First-principles data

[r²SCAN+rVV10] OH-terminated amorphous SiO2 (4.1 OH nm⁻²), etch step (*O)SiF3 + HF(g) + MeOH(g) → *OH + CH3OH(g) + SiF4(g) (HF breaking the last Si-O back bond, with MeOH as the proton's relay; once the site has reacted with 2 HF), reacting Si initially has nearest neighbors F at 1.56, 1.57 and 1.57 Å and O at 1.60 Å and loses its bond to the one at 1.60 Å, 1.45 nm² cell (remark: one patch of a glass that a learned potential made; one site of one small amorphous model; the surface is metastable, as it has a lower form): zero-point energy correction to the co-adsorption energy of the two reactant molecules = 0.14 eV, zero-point correction ΔE_ZPE to the energy of reaction from isolated reactants to isolated products = 0.06 eV